W2Os4GaSn (P4/mmm) by DFT (r2SCAN) (remark: doubtful: it includes the strain energy of another functional's geometry) -> energy of mixing from WOs2Ga and WOs2Sn in the P4/mmm structure 22.46 meV/atom